First-principles data

With r2SCAN, we obtain for Cs2RbNpO5 (space group Immm, No. 71) a number of 5p electrons per cesium atom in filled states of 5.9, a centre of gravity of the occupied Cs 5p states with respect to the top of the valence band of -7.62 eV, a number of 4p electrons per rubidium atom in filled states of 6.0, a centre of gravity of the occupied Rb 4p states with respect to the top of the valence band of -9.89 eV, a number of 6d electrons per neptunium atom in filled states of 1.8 and a centre of gravity of the occupied Np 6d states with respect to the top of the valence band of -3.11 eV. Calculations on SrAc2Se4 (space group I-42d, No. 122) with r2SCAN+rVV10 yield a number of 6d electrons per actinium atom in filled states of 1.9, a number of 5f electrons per actinium atom in filled states of 0.5, a centre of gravity of the occupied Ac 5f states with respect to the top of the valence band of -2.59 eV, a number of 4p electrons per selenium atom in filled states of 4.8 and a centre of gravity of the occupied Se 4p states with respect to the top of the valence band of -1.67 eV. Calculations on Pb2Al2Si2O9 (space group Pbcn, No. 60) with r2SCAN yield a number of 6s electrons per lead atom in filled states of 1.8, a centre of gravity of the occupied Pb 6s states with respect to the top of the valence band of -5.30 eV, a number of 6p electrons per lead atom in filled states of 0.9, a centre of gravity of the occupied Pb 6p states with respect to the top of the valence band of -2.94 eV, a number of 3p electrons per aluminum atom in filled states of 0.7 and a centre of gravity of the occupied Al 3p states with respect to the top of the valence band of -4.42 eV. With r2SCAN+rVV10, we obtain for Cs3Bi (space group Fm-3m) a number of 5p electrons per cesium atom in filled states of 6.0, a centre of gravity of the occupied Cs 5p states with respect to the top of the valence band of -10.17 eV, a number of 6s electrons per bismuth atom in filled states of 1.8, a centre of gravity of the occupied Bi 6s states with respect to the top of the valence band of -8.95 eV, a number of 6p electrons per bismuth atom in filled states of 4.8 and a centre of gravity of the occupied Bi 6p states with respect to the top of the valence band of -0.45 eV. With r2SCAN, we obtain for La2Pt4InSn (space group P-3m1, No. 164) a number of 5d electrons per lanthanum atom in filled states of 2.1, a mean energy of the filled lanthanum 5d states measured from the Fermi level of -2.91 eV, a number of 4f electrons per lanthanum atom in filled states of 0.2, a mean energy of the filled lanthanum 4f states measured from the Fermi level of -2.38 eV, a number of 5d electrons per platinum atom in filled states of 9.0 and a mean energy of the filled platinum 5d states measured from the Fermi level of -3.22 eV. Calculations on Rb3LaSm2S6 (space group C2/m) with r2SCAN+rVV10 yield a number of 3p electrons per sulfur atom in filled states of 4.9 and a centre of gravity of the occupied S 3p states with respect to the top of the valence band of -1.15 eV. With r2SCAN, we obtain for Ca2Rh5Ga2Sb (space group P4/mbm, No. 127) a number of 4d electrons per rhodium atom in filled states of 8.6, a mean energy of the filled rhodium 4d states measured from the Fermi level of -2.10 eV, a number of 4s electrons per gallium atom in filled states of 1.2, a mean energy of the filled gallium 4s states measured from the Fermi level of -7.12 eV, a number of 4p electrons per gallium atom in filled states of 2.2 and a mean energy of the filled gallium 4p states measured from the Fermi level of -3.10 eV. With r2SCAN, we obtain for CaIrAl2 (space group Cmcm, No. 63) a number of 5d electrons per iridium atom in filled states of 8.4, a mean energy of the filled iridium 5d states measured from the Fermi level of -2.87 eV, a number of 3p electrons per aluminum atom in filled states of 2.3 and a mean energy of the filled aluminum 3p states measured from the Fermi level of -3.02 eV. Calculations on MgNiRuIn (space group F-43m, No. 216) with r2SCAN yield a number of 5p electrons per indium atom in filled states of 2.5 and a mean energy of the filled indium 5p states measured from the Fermi level of -3.20 eV. Calculations on UPt2Si2 (space group P4/nmm, No. 129) with r2SCAN yield a number of 6d electrons per uranium atom in filled states of 2.7, a mean energy of the filled uranium 6d states measured from the Fermi level of -3.42 eV, a number of 5f electrons per uranium atom in filled states of 3.0, a mean energy of the filled uranium 5f states measured from the Fermi level of -0.72 eV, a number of 5d electrons per platinum atom in filled states of 8.9 and a mean energy of the filled platinum 5d states measured from the Fermi level of -4.57 eV. Calculations on VPd8In2 (space group C2/m, No. 12) with r2SCAN yield a number of 5p electrons per indium atom in filled states of 2.0 and a mean energy of the filled indium 5p states measured from the Fermi level of -3.73 eV. Calculations on CuCr2PuO8 (space group Cmmm) with r2SCAN+U yield a number of 5f electrons per plutonium atom in filled states of 4.7, a mean energy of the filled plutonium 5f states measured from the Fermi level of -2.38 eV, a number of 2p electrons per oxygen atom in filled states of 4.7 and a mean energy of the filled oxygen 2p states measured from the Fermi level of -3.71 eV. Calculations on YPd4CuZn2 (space group R-3m, No. 166) with r2SCAN yield a number of 4d electrons per yttrium atom in filled states of 2.1, a mean energy of the filled yttrium 4d states measured from the Fermi level of -2.81 eV, a number of 4d electrons per palladium atom in filled states of 9.5, a mean energy of the filled palladium 4d states measured from the Fermi level of -3.24 eV, a number of 3d electrons per copper atom in filled states of 9.8 and a mean energy of the filled copper 3d states measured from the Fermi level of -2.50 eV. With r2SCAN+U, we obtain for CoMn3O8 (space group P6_3mc, No. 186) a number of 3d electrons per cobalt atom in filled states of 6.9, a centre of gravity of the occupied Co 3d states with respect to the top of the valence band of -3.71 eV, a number of 3d electrons per manganese atom in filled states of 4.8, a centre of gravity of the occupied Mn 3d states with respect to the top of the valence band of -4.14 eV, a number of 2p electrons per oxygen atom in filled states of 4.8 and a centre of gravity of the occupied O 2p states with respect to the top of the valence band of -3.28 eV. With r2SCAN+rVV10, we obtain for Tl2PbSiO4 (space group Pmn21) a number of 6s electrons per thallium atom in filled states of 1.7, a centre of gravity of the occupied Tl 6s states with respect to the top of the valence band of -3.70 eV, a number of 6p electrons per thallium atom in filled states of 0.8, a centre of gravity of the occupied Tl 6p states with respect to the top of the valence band of -3.18 eV, a number of 6s electrons per lead atom in filled states of 1.7 and a centre of gravity of the occupied Pb 6s states with respect to the top of the valence band of -5.98 eV. With r2SCAN+rVV10, we obtain for C16H15N3O6 (space group P1, No. 1) a number of 2p electrons per carbon atom in filled states of 2.6, a centre of gravity of the occupied C 2p states with respect to the top of the valence band of -5.33 eV, a number of 1s electrons per hydrogen atom in filled states of 0.6, a centre of gravity of the occupied H 1s states with respect to the top of the valence band of -5.73 eV, a number of 2p electrons per oxygen atom in filled states of 4.6 and a centre of gravity of the occupied O 2p states with respect to the top of the valence band of -3.61 eV. With r2SCAN+rVV10, we obtain for C15H18O5 (space group P21) a number of 2p electrons per carbon atom in filled states of 2.7, a centre of gravity of the occupied C 2p states with respect to the top of the valence band of -5.05 eV, a number of 1s electrons per hydrogen atom in filled states of 0.6, a centre of gravity of the occupied H 1s states with respect to the top of the valence band of -5.26 eV, a number of 2p electrons per oxygen atom in filled states of 4.5 and a centre of gravity of the occupied O 2p states with respect to the top of the valence band of -4.12 eV. With r2SCAN, we obtain for NpNiSn (space group Pnma, No. 62) a number of 6d electrons per neptunium atom in filled states of 2.6, a mean energy of the filled neptunium 6d states measured from the Fermi level of -2.55 eV, a number of 5f electrons per neptunium atom in filled states of 4.1, a mean energy of the filled neptunium 5f states measured from the Fermi level of -0.98 eV, a number of 3d electrons per nickel atom in filled states of 8.9 and a mean energy of the filled nickel 3d states measured from the Fermi level of -1.82 eV. Calculations on Sm2RuGe2 (space group C2/m, No. 12) with r2SCAN yield a number of 4p electrons per germanium atom in filled states of 2.8 and a mean energy of the filled germanium 4p states measured from the Fermi level of -2.75 eV. With r2SCAN, we obtain for KNa3Au2As2 (space group Pm, No. 6) a number of 4p electrons per arsenic atom in filled states of 4.4 and a centre of gravity of the occupied As 4p states with respect to the top of the valence band of -1.78 eV. With r2SCAN+rVV10, we obtain for C7H12AgNO3S (space group C2, No. 5) a number of 4d electrons per silver atom in filled states of 9.9, a centre of gravity of the occupied Ag 4d states with respect to the top of the valence band of -2.28 eV, a number of 2p electrons per carbon atom in filled states of 2.7, a centre of gravity of the occupied C 2p states with respect to the top of the valence band of -5.81 eV, a number of 2p electrons per oxygen atom in filled states of 4.7 and a centre of gravity of the occupied O 2p states with respect to the top of the valence band of -3.61 eV. Calculations on YMg2Cu2 (space group I4/mmm, No. 139) with r2SCAN yield a number of 4d electrons per yttrium atom in filled states of 2.3, a mean energy of the filled yttrium 4d states measured from the Fermi level of -1.88 eV, a number of 3d electrons per copper atom in filled states of 9.8 and a mean energy of the filled copper 3d states measured from the Fermi level of -3.16 eV. Calculations on Mn2TeSe3 (space group Pm, No. 6) with r2SCAN+rVV10 yield a number of 3d electrons per manganese atom in filled states of 5.4, a mean energy of the filled manganese 3d states measured from the Fermi level of -3.53 eV, a number of 5s electrons per tellurium atom in filled states of 1.9, a mean energy of the filled tellurium 5s states measured from the Fermi level of -11.41 eV, a number of 5p electrons per tellurium atom in filled states of 4.2 and a mean energy of the filled tellurium 5p states measured from the Fermi level of -2.99 eV. With r2SCAN, we obtain for Ru3Zn (space group P-6m2, No. 187) a number of 4d electrons per ruthenium atom in filled states of 7.2, a mean energy of the filled ruthenium 4d states measured from the Fermi level of -3.24 eV, a number of 3d electrons per zinc atom in filled states of 10 and a mean energy of the filled zinc 3d states measured from the Fermi level of -7.44 eV.